the HoTe (100)/TaB (010) interface was studied in r2SCAN+rVV10, where its work of separation equals 2.40 J/m², its shortest distance across equals 2.75 Å and its contact potential equals -1.13 eV.

AgAlTe2 (101) covered by Ca4Sb2O (001) was studied in r2SCAN+rVV10 with HSE06 band edges, where its valence offset (film less substrate) equals 0.792 eV and its conduction offset (film less substrate) equals 0.194 eV.

Within r2SCAN+rVV10 with HSE06 band edges, MgSe (100) covered by CsBr (110), coincidence cell 2 is found to have a valence offset (film less substrate) of -1.58 eV and a conduction offset (film less substrate) of 1.45 eV.

Within DFT-r2SCAN, a Ca/GaAs (001) Schottky junction is found to have an interface energy of -3.76 J/m².

the Nb3Se4 (10-10)/Cu (110) interface was studied in r2SCAN+rVV10, where its work of separation equals 1.79 J/m², its shortest distance across equals 2.59 Å and its contact potential equals -0.819 eV.

Within r2SCAN+rVV10, the SnSb2Te4 (0001)/t-ZrO2 (101) interface is found to have a work of separation of 0.326 J/m², a shortest distance across of 3.21 Å and an interface dipole of -0.118 eV.

Within r2SCAN+rVV10, the TiAl3 (112)/SrO (100) interface is found to have a shortest distance across of 1.96 Å and an interface dipole of 3.49 eV.

the Al (110)/CuGaS2 (101) interface was studied in r2SCAN+rVV10, where its shortest distance across equals 2.24 Å and its interface dipole equals -0.420 eV.

Within r2SCAN+rVV10, a VTe2 contact to ML GaTe is found to have a unrelaxed work of separation of 0.230 J/m², a spacing of 3.84 Å, a work function of the contact of 4.82 eV and a change of vacuum level on adding the sheet of -0.102 eV.

the PrMg (100)/orthorhombic SrZrO3 (101) interface, coincidence cell 2 was studied in r2SCAN+rVV10 (remark: this method failed a lab check: work of separation), where its work of separation equals 2.12 J/m².

Within r2SCAN+rVV10, Fm-3m Ag(110) on Aem2 Bi2TeO5(100) is found to have a shortest distance across of 2.36 Å and an interface dipole of 0.575 eV.

the Ta2B (101)/monoclinic MoTe2 (001) interface was studied in r2SCAN+rVV10, where its work of separation equals 1.70 J/m², its shortest distance across equals 2.67 Å and its contact potential equals -1.10 eV.

Within r2SCAN+rVV10, the Pb (111)/KNdTe2 (0001) interface (remark: this method failed a lab check: work of separation) is found to have a work of separation of 0.243 J/m².

the β-(Al0.375Ga0.625)2O3–β-Ga2O3 heterointerface, (−201) orientation, at the in-plane lattice constant of β-(Al0.375Ga0.625)2O3 was studied in a dielectric-dependent hybrid+SOC (remark: this method failed a lab check: barrier for holes), where its hole barrier from the first layer into the second equals -0.139 eV.

Within DFT-r2SCAN, InPO4 (P6222) is found to have a density of 3.20 g/cm³, an energy above competing phases of 173 meV/atom and a cohesive energy of 4.94 eV/atom. When InPO4 (orthorhombic, Cmcm) is measured, the density is 4.9 g/cm³ (298 K).

a vertical Mo0.25W0.75Te2/HfSeS heterostructure of monolayers was studied in HSE06 with r2SCAN's spin-orbit shift (remark: unreliable, as it has next to no gap), where its calculated lower sheet's gap equals 1.41 eV and its calculated upper sheet's gap equals 1.22 eV.

the NbSe2 (0001)/cubic HfO2 (111) interface, coincidence cell 2 was studied in r2SCAN+rVV10, where its shortest distance across equals 3.06 Å and its interface dipole equals -0.00620 eV.

Within DFT-HSE06, Ba6BiP3 (P21/m) is found to have a calculated band gap of 0.97 eV.

AlN (11-20) covered by RbCl (100) was studied in r2SCAN+rVV10 with HSE06 band edges, where its valence offset (film less substrate) equals -1.77 eV and its conduction offset (film less substrate) equals -1.12 eV.

the HfB2 (11-20)/Bi2GeO5 (100) interface was studied in r2SCAN+rVV10, where its shortest distance across equals 1.45 Å and its interface dipole equals -0.408 eV.

ScCu2Zn4 (I4/mmm) was studied in DFT-r2SCAN, where its formation energy equals -0.24 eV per atom.

Within r2SCAN+rVV10, the BP (110)/As2Te3 (201) interface is found to have a work of separation of 0.342 J/m², a shortest distance across of 2.33 Å and an interface dipole of 0.617 eV.

Within r2SCAN+rVV10, the TaN (10-10) (P-6m2)/HfGeO4 (112) interface (remark: this method failed a lab check: work of separation) is found to have a work of separation of 1.87 J/m².

Within r2SCAN+rVV10 with HSE06 band edges, Sr2PdO3 (001) covered by CaF2 (110) is found to have a valence offset (film less substrate) of -4.29 eV and a conduction offset (film less substrate) of 3.17 eV.